Simulation summary

Calculations on the 99Ru Mössbauer parameters of InPRu2 [Pmmn, No. 59] with r²SCAN yield an isomeric shift of ruthenium referred to Ru metal of -0.55 mm/s, a quadrupolar coupling constant at the Ru nucleus of 0.51 mm/s, a zz component of the Ru electric-field-gradient tensor in its principal axis system of 6.64 ×10²¹ V/m² and a Ru-site field-gradient asymmetry parameter of 0.30.
With r²SCAN, we obtain for the 99Ru Mössbauer parameters of H7Mg2NaRu [P63/mmc, No. 194] an isomeric shift of ruthenium referred to Ru metal of -0.12 mm/s, a quadrupolar coupling constant at the Ru nucleus of 0.07 mm/s, a zz component of the Ru electric-field-gradient tensor in its principal axis system of 0.96 ×10²¹ V/m² and a Ru-site field-gradient asymmetry parameter of 0.00.
With r²SCAN, we obtain for the 99Ru Mössbauer parameters of Nb2PdRu [P4/mmm, No. 123] an isomeric shift of ruthenium referred to Ru metal of 0.14 mm/s, a quadrupolar coupling constant at the Ru nucleus of 0.59 mm/s, a zz component of the Ru electric-field-gradient tensor in its principal axis system of 7.64 ×10²¹ V/m² and a Ru-site field-gradient asymmetry parameter of 0.00.
With r²SCAN, we obtain for the 99Ru Mössbauer parameters of MgRhRuSi [F-43m, No. 216] an isomeric shift of ruthenium referred to Ru metal of -0.54 mm/s and a quadrupolar coupling constant at the Ru nucleus of 0.00 mm/s.
Calculations on the 99Ru Mössbauer parameters of AgRu2Ti3 [P4/mmm, No. 123] with r²SCAN yield an isomeric shift of ruthenium referred to Ru metal of 0.09 mm/s, a quadrupolar coupling constant at the Ru nucleus of 0.06 mm/s, a zz component of the Ru electric-field-gradient tensor in its principal axis system of 0.74 ×10²¹ V/m² and a Ru-site field-gradient asymmetry parameter of 0.00.
With r²SCAN, we obtain for the 99Ru Mössbauer spectrum of FeRuIrAl [F-43m] an isomeric shift of ruthenium referred to Ru metal of -0.42 mm/s and a quadrupolar coupling constant at the Ru nucleus of 0.00 mm/s.
Calculations on the 99Ru Mössbauer parameters of FGeLaRu [P4/nmm, No. 129] with r²SCAN yield an isomeric shift of ruthenium referred to Ru metal of -0.41 mm/s, a quadrupolar coupling constant at the Ru nucleus of 0.62 mm/s, a zz component of the Ru electric-field-gradient tensor in its principal axis system of 7.99 ×10²¹ V/m² and a Ru-site field-gradient asymmetry parameter of 0.00.
With r²SCAN, we obtain for the 99Ru Mössbauer parameters of HfRu2Y [P4/mmm, No. 123] an isomeric shift of ruthenium referred to Ru metal of -0.14 mm/s, a quadrupolar coupling constant at the Ru nucleus of 0.08 mm/s, a zz component of the Ru electric-field-gradient tensor in its principal axis system of 1.04 ×10²¹ V/m² and a Ru-site field-gradient asymmetry parameter of 0.00.
Calculations on the 99Ru Mössbauer spectrum of Sc5RuAl4 [P4/mmm] with r²SCAN yield an isomeric shift of ruthenium referred to Ru metal of -0.09 mm/s, a quadrupolar coupling constant at the Ru nucleus of 0.03 mm/s, a zz component of the Ru electric-field-gradient tensor in its principal axis system of 0.42 ×10²¹ V/m² and a Ru-site field-gradient asymmetry parameter of 0.00.
Calculations on the 99Ru Mössbauer parameters of AgCsO8Ru2 [R-3, No. 148] with r²SCAN yield an isomeric shift of ruthenium referred to Ru metal of 0.66 mm/s, a quadrupolar coupling constant at the Ru nucleus of 0.31 mm/s, a zz component of the Ru electric-field-gradient tensor in its principal axis system of 4.02 ×10²¹ V/m² and a Ru-site field-gradient asymmetry parameter of 0.00.
Calculations on the 99Ru Mössbauer spectrum of VNiRuGa [F-43m] with r²SCAN yield an isomeric shift of ruthenium referred to Ru metal of -0.20 mm/s and a quadrupolar coupling constant at the Ru nucleus of 0.00 mm/s.
Calculations on the 99Ru Mössbauer parameters of BGa2La2Ru2 [C2/m, No. 12] with r²SCAN yield an isomeric shift of ruthenium referred to Ru metal of -0.15 mm/s, a quadrupolar coupling constant at the Ru nucleus of 0.51 mm/s, a zz component of the Ru electric-field-gradient tensor in its principal axis system of 6.62 ×10²¹ V/m² and a Ru-site field-gradient asymmetry parameter of 0.28.
Calculations on the 99Ru Mössbauer parameters of Ga3RuSc4 [P4/mmm, No. 123] with r²SCAN yield an isomeric shift of ruthenium referred to Ru metal of -0.09 mm/s, a quadrupolar coupling constant at the Ru nucleus of 0.30 mm/s, a zz component of the Ru electric-field-gradient tensor in its principal axis system of 3.88 ×10²¹ V/m² and a Ru-site field-gradient asymmetry parameter of 0.00.
With r²SCAN, we obtain for the 99Ru Mössbauer parameters of CaO6Ru2 [Pnma, No. 62] an isomeric shift of ruthenium referred to Ru metal of 0.05 mm/s, a quadrupolar coupling constant at the Ru nucleus of -0.13 mm/s, a zz component of the Ru electric-field-gradient tensor in its principal axis system of -1.73 ×10²¹ V/m² and a Ru-site field-gradient asymmetry parameter of 0.33.
Calculations on the 99Ru Mössbauer parameters of F4LiRu [P21/c, No. 14] with r²SCAN yield an isomeric shift of ruthenium referred to Ru metal of -0.78 mm/s, a quadrupolar coupling constant at the Ru nucleus of -1.19 mm/s, a zz component of the Ru electric-field-gradient tensor in its principal axis system of -15.4 ×10²¹ V/m² and a Ru-site field-gradient asymmetry parameter of 0.63.
Calculations on the 99Ru Mössbauer spectrum of Sc6RuIn2 [P-62m] with r²SCAN yield an isomeric shift of ruthenium referred to Ru metal of 0.23 mm/s, a quadrupolar coupling constant at the Ru nucleus of 0.87 mm/s, a zz component of the Ru electric-field-gradient tensor in its principal axis system of 11.2 ×10²¹ V/m² and a Ru-site field-gradient asymmetry parameter of 0.00.
Calculations on the 99Ru Mössbauer parameters of CuO5RuSr [C2/c, No. 15] with r²SCAN yield an isomeric shift of ruthenium referred to Ru metal of 0.25 mm/s, a quadrupolar coupling constant at the Ru nucleus of -0.29 mm/s, a zz component of the Ru electric-field-gradient tensor in its principal axis system of -3.78 ×10²¹ V/m² and a Ru-site field-gradient asymmetry parameter of 0.72.
With r²SCAN, we obtain for the 99Ru Mössbauer parameters of Cs2O4Ru [Pnma, No. 62] an isomeric shift of ruthenium referred to Ru metal of 0.45 mm/s, a quadrupolar coupling constant at the Ru nucleus of 0.07 mm/s, a zz component of the Ru electric-field-gradient tensor in its principal axis system of 0.88 ×10²¹ V/m² and a Ru-site field-gradient asymmetry parameter of 0.12.
With r²SCAN, we obtain for the 99Ru Mössbauer spectrum of Zr2RuAu [P4/mmm] an isomeric shift of ruthenium referred to Ru metal of 0.03 mm/s, a quadrupolar coupling constant at the Ru nucleus of 0.07 mm/s, a zz component of the Ru electric-field-gradient tensor in its principal axis system of 0.92 ×10²¹ V/m² and a Ru-site field-gradient asymmetry parameter of 0.00.
With r²SCAN, we obtain for the 99Ru Mössbauer spectrum of Tm3Ru [Pnma] an isomeric shift of ruthenium referred to Ru metal of 0.29 mm/s, a quadrupolar coupling constant at the Ru nucleus of 0.41 mm/s, a zz component of the Ru electric-field-gradient tensor in its principal axis system of 5.35 ×10²¹ V/m² and a Ru-site field-gradient asymmetry parameter of 0.14.
Calculations on the 99Ru Mössbauer parameters of RhRu2Sc4Sn [R-3m, No. 166] with r²SCAN yield an isomeric shift of ruthenium referred to Ru metal of -0.11 mm/s, a quadrupolar coupling constant at the Ru nucleus of -0.15 mm/s, a zz component of the Ru electric-field-gradient tensor in its principal axis system of -1.96 ×10²¹ V/m² and a Ru-site field-gradient asymmetry parameter of 0.00.
Calculations on the 99Ru Mössbauer parameters of Ca2RuZn6 [P-3m1, No. 164] with r²SCAN yield an isomeric shift of ruthenium referred to Ru metal of -0.39 mm/s, a quadrupolar coupling constant at the Ru nucleus of 0.09 mm/s, a zz component of the Ru electric-field-gradient tensor in its principal axis system of 1.15 ×10²¹ V/m² and a Ru-site field-gradient asymmetry parameter of 0.00.
Calculations on the 99Ru Mössbauer spectrum of LiAgRuBr6 [P-31c] with r2SCAN+rVV10 yield an isomeric shift of ruthenium referred to Ru metal of -0.55 mm/s, a quadrupolar coupling constant at the Ru nucleus of 0.69 mm/s, a zz component of the Ru electric-field-gradient tensor in its principal axis system of 8.96 ×10²¹ V/m² and a Ru-site field-gradient asymmetry parameter of 0.00.
Calculations on the 99Ru Mössbauer parameters of Lu3O7Ru [Amm2, No. 38] with r²SCAN yield an isomeric shift of ruthenium referred to Ru metal of 0.11 mm/s, a quadrupolar coupling constant at the Ru nucleus of 0.46 mm/s, a zz component of the Ru electric-field-gradient tensor in its principal axis system of 6.00 ×10²¹ V/m² and a Ru-site field-gradient asymmetry parameter of 0.27.
Calculations on the 99Ru Mössbauer parameters of MgO8Ru2Tl [C2/m, No. 12] with r²SCAN yield an isomeric shift of ruthenium referred to Ru metal of 0.58 mm/s, a quadrupolar coupling constant at the Ru nucleus of -0.17 mm/s, a zz component of the Ru electric-field-gradient tensor in its principal axis system of -2.14 ×10²¹ V/m² and a Ru-site field-gradient asymmetry parameter of 0.85.
With r²SCAN, we obtain for the 99Ru Mössbauer parameters of RuTa3 [Cmcm, No. 63] an isomeric shift of ruthenium referred to Ru metal of 0.02 mm/s, a quadrupolar coupling constant at the Ru nucleus of -0.35 mm/s, a zz component of the Ru electric-field-gradient tensor in its principal axis system of -4.51 ×10²¹ V/m² and a Ru-site field-gradient asymmetry parameter of 0.08.
With r²SCAN, we obtain for the 99Ru Mössbauer spectrum of Ti6Mn5Ru [Immm] an isomeric shift of ruthenium referred to Ru metal of 0.14 mm/s, a quadrupolar coupling constant at the Ru nucleus of 0.07 mm/s, a zz component of the Ru electric-field-gradient tensor in its principal axis system of 0.94 ×10²¹ V/m² and a Ru-site field-gradient asymmetry parameter of 0.98.
With r²SCAN, we obtain for the 99Ru Mössbauer parameters of Fe4NbRu [F-43m, No. 216] an isomeric shift of ruthenium referred to Ru metal of -0.18 mm/s and a quadrupolar coupling constant at the Ru nucleus of 0.00 mm/s.
With r²SCAN, we obtain for the 99Ru Mössbauer parameters of AlCrIrRu [F-43m, No. 216] an isomeric shift of ruthenium referred to Ru metal of -0.31 mm/s, a quadrupolar coupling constant at the Ru nucleus of -0.02 mm/s, a zz component of the Ru electric-field-gradient tensor in its principal axis system of -0.27 ×10²¹ V/m² and a Ru-site field-gradient asymmetry parameter of 0.74.
With r²SCAN, we obtain for the 99Ru Mössbauer parameters of Ca2PdRuSn4 [Amm2, No. 38] an isomeric shift of ruthenium referred to Ru metal of -0.54 mm/s, a quadrupolar coupling constant at the Ru nucleus of -0.34 mm/s, a zz component of the Ru electric-field-gradient tensor in its principal axis system of -4.42 ×10²¹ V/m² and a Ru-site field-gradient asymmetry parameter of 0.58.
Calculations on the 99Ru Mössbauer parameters of DyGa3Ru [Pm-3m, No. 221] with r²SCAN yield an isomeric shift of ruthenium referred to Ru metal of -0.42 mm/s, a quadrupolar coupling constant at the Ru nucleus of 0.23 mm/s, a zz component of the Ru electric-field-gradient tensor in its principal axis system of 3.00 ×10²¹ V/m² and a Ru-site field-gradient asymmetry parameter of 0.00.
Calculations on the 99Ru Mössbauer spectrum of La3RuPd2 [Cmmm] with r²SCAN yield an isomeric shift of ruthenium referred to Ru metal of 0.05 mm/s, a quadrupolar coupling constant at the Ru nucleus of -0.16 mm/s, a zz component of the Ru electric-field-gradient tensor in its principal axis system of -2.04 ×10²¹ V/m² and a Ru-site field-gradient asymmetry parameter of 0.71.